Calculations on BiSbS3 (space group R3m) with PET-OMAD-S+D3(BJ) (machine-learned potential) yield a cell volume per atom of 23.2 Å³/atom.
Calculations on PZT 50/50 (Pb2ZrTiO6) (space group No. 25) ((001) plane strained biaxially by +1.6%) with PBEsol yield a cell volume per atom of 13.7 Å³/atom.
With EAM (force field), we obtain for AuAg (space group No. 123) a cell volume per atom of 16.8 Å³/atom.
Calculations on Y2BiO2 (space group I4/mmm) (+0.75% biaxial strain in the (001) plane) with PET-OMAD-S (machine-learned potential) yield a cell volume per atom of 19.8 Å³/atom.